Calculated properties

- the reaction CH3OH* → CH3O* + H* on Al/Cu-terminated θ-CuAl2(101): harmonic transition-state theory on optB88-vdW//rev-vdW-DF2 (remark: the same calculation in rev-vdW-DF2 missed its lab check on barriers) log10 k_fwd (s⁻¹) at 200 °C 10.3, log10 k_fwd (s⁻¹) at 300 °C 10.7, log10 k_fwd (s⁻¹) at 400 °C 11.1, log10 of the reverse rate constant in s⁻¹ at 300 °C, per site at unit coverages 1.5, log10 γ at 300 °C, γ = reaction probability per gas-surface collision -0.1
- splitting of surface-bound TaCl5 into adsorbed TaCl4 and one chlorine adatom on the silicon-terminated (10-12) face of TaSi2 precovered with 17.7 tantalum atoms per square nanometer, simulation cell of 1.53 nm² in the surface plane: harmonic transition-state theory on optB88-vdW//rev-vdW-DF2 (remark: the same calculation in rev-vdW-DF2 missed its lab check on clean surfaces' barriers; the surface itself rearranges; an adsorbed state may be short-lived; it may split as it lands; the layer has a lower arrangement that the search missed; may be too fast, as any rise to the separated fragments isn't counted) log10 k_fwd (s⁻¹) at 200 °C 8.1, log10 k_fwd (s⁻¹) at 300 °C 8.9, log10 k_fwd (s⁻¹) at 400 °C 9.4
- ALD surface step CH3OH* + Cl* → CH3O* + HCl* on Mo(110) with 5.3 nm⁻² of preadsorbed Cl, simulation cell of 1.12 nm² in the surface plane: harmonic transition-state theory on optB88-vdW//rev-vdW-DF2 (remark: the same calculation in rev-vdW-DF2 missed its lab check on clean surfaces' barriers; the layer rearranges into a higher form than its reference, and a lower one may exist) log10 of the forward rate constant in s⁻¹ at 200 °C, per site at unit coverages 5.1, log10 of the forward rate constant in s⁻¹ at 300 °C, per site at unit coverages 6.6, log10 of the forward rate constant in s⁻¹ at 400 °C, per site at unit coverages 7.6
- reaction RuHCl3* + H* → RuCl3* + H2* on the Al/Ru-terminated RuAl(110) surface: harmonic transition-state theory on rev-vdW-DF2 (remark: this method missed its lab check on barriers; the path's real top is probably higher; probably too high; only an estimate, as no saddle converged) log10 of the forward rate constant in s⁻¹ at 200 °C, per site at unit coverages 4.0, log10 of the forward rate constant in s⁻¹ at 300 °C, per site at unit coverages 5.8, log10 of the forward rate constant in s⁻¹ at 400 °C, per site at unit coverages 7.1, log10 of the reverse rate constant in s⁻¹ at 300 °C, per site at unit coverages 10.8
- surface step Rh(acac)(CO)2* → Rh(acac)(CO)* + CO* on O-precovered Rh(211) (7.9 O/nm²), 1.78 nm² cell, acac: acetylacetonate: harmonic transition-state theory on r²SCAN+rVV10//rev-vdW-DF2 (remark: the same calculation in rev-vdW-DF2 missed its lab check on clean surfaces' barriers; the surface itself rearranges; the slab's lower magnetic state isn't used; may be too fast, as any rise to the separated fragments isn't counted) log10 k_fwd (s⁻¹) at 200 °C 6.6, log10 k_fwd (s⁻¹) at 300 °C 7.5, log10 k_fwd (s⁻¹) at 400 °C 8.2
- SiH3CH3* → CH3* + SiH3* on silicon-terminated tetragonal MoSi2(112) with 5.6 preadsorbed I/nm², simulation cell of 1.24 nm² in the surface plane: harmonic transition-state theory on RPBE//rev-vdW-DF2 (remark: the surface itself rearranges; the barrier may be far too high, as the path may not begin at the reactant's lowest pose; the layer rearranges into a higher form than its reference, and a lower one may exist; the search may have missed a lower arrangement of the layer; the reactant is unbound in this method, so this means little) log10 k_fwd (s⁻¹) at 200 °C -22.4, log10 k_fwd (s⁻¹) at 300 °C -16.6, log10 k_fwd (s⁻¹) at 400 °C -12.4
- reaction Ni(CH2CHCH2)(Cp)* → Ni(CH2CCH2)(Cp)* + H* on Ni-terminated δ-Ni2Si(100) (axes b < a < c) precovered with 1.9 CH2CHCH2 per nm², simulation cell of 1.05 nm² in the surface plane: harmonic transition-state theory on RPBE//rev-vdW-DF2 (remark: the layer rearranges into a higher form than its reference, and a lower one may exist; an adsorbate's ring lies on the surface, and has nearly left its metal; close to its periodic image, so may depend on the cell's size; DFT didn't follow the whole path; may be too fast, as any rise to the separated fragments isn't counted; the reactant is unbound in this method, so this means little) log10 k_fwd (s⁻¹) at 200 °C 0.1, log10 k_fwd (s⁻¹) at 300 °C 2.4, log10 k_fwd (s⁻¹) at 400 °C 4.0
- the reaction IrCp(CO)2* → Ir(cyclo[CCHCHCHCH])(CO)2* + H* on Ir(111) precovered with 1.9 (Cp) per nm², 1.61 nm² cell: harmonic transition-state theory on rev-vdW-DF2 (remark: this method missed its lab check on clean surfaces' barriers; an adsorbate's ring lies on the surface, and has nearly left its metal; the layer has a lower arrangement that the search missed; may be too fast, as any rise to the separated fragments isn't counted) log10 k_fwd (s⁻¹) at 200 °C 8.3, log10 k_fwd (s⁻¹) at 300 °C 9.3, log10 k_fwd (s⁻¹) at 400 °C 9.9
- AlCl3* dissociation to AlCl2* and Cl* on the Al/Rh-terminated RhAl(110) surface at a preadsorbed CH2CHCH2 coverage of 3.0 nm⁻², simulation cell of 1.01 nm² in the surface plane: harmonic transition-state theory on RPBE//rev-vdW-DF2 (remark: may be too fast, as any rise to the separated fragments isn't counted) log10 k_fwd (s⁻¹) at 200 °C 3.2, log10 k_fwd (s⁻¹) at 300 °C 4.9, log10 k_fwd (s⁻¹) at 400 °C 6.0, common logarithm of the reaction probability per surface collision from the gas phase at 300 °C, layer blocking not included -5.2
- reaction Rh(CO)* → Rh* + CO* on Si-terminated MnP-type RhSi(011) (axes b < a < c) precovered with 2.5 Cl per nm², simulation cell of 1.58 nm² in the surface plane: harmonic transition-state theory on optB88-vdW//rev-vdW-DF2 (remark: the same calculation in rev-vdW-DF2 missed its lab check on clean surfaces' barriers) log10 k_fwd (s⁻¹) at 200 °C -1.4, log10 k_fwd (s⁻¹) at 300 °C 1.1, log10 k_fwd (s⁻¹) at 400 °C 2.8, log10 of the reverse rate constant in s⁻¹ at 300 °C, per site at unit coverages 7.9
- reaction Sc(Me-amd)3* → Sc(Me-amd)2* + Me-amd* on Al/Sc-terminated Al3Sc(111) precovered with 2.5 CH3CH(CH2)CH3 per nm², 2.03 nm² cell, Me-amd: N,N'-dimethylacetamidinate: harmonic transition-state theory on optB88-vdW//rev-vdW-DF2 (remark: the same calculation in rev-vdW-DF2 missed its lab check on clean surfaces' barriers; may be too fast, as any rise to the separated fragments isn't counted) log10 k_fwd (s⁻¹) at 200 °C 1.5, log10 k_fwd (s⁻¹) at 300 °C 3.5, log10 k_fwd (s⁻¹) at 400 °C 5.0, common logarithm of the reaction probability per surface collision from the gas phase at 300 °C, layer blocking not included -1.7
- the reaction SiCl* → Cl* + Si* on Si-terminated NbSi2(10-12) precovered with 3.9 N per nm², 1.53 nm² cell: harmonic transition-state theory on optB88-vdW//rev-vdW-DF2 (remark: the same calculation in rev-vdW-DF2 missed its lab check on clean surfaces' barriers; the surface itself rearranges; the layer has a lower arrangement that the search missed; the search may have missed a lower arrangement of the layer) log10 k_fwd (s⁻¹) at 200 °C 8.3, log10 k_fwd (s⁻¹) at 300 °C 9.0, log10 k_fwd (s⁻¹) at 400 °C 9.5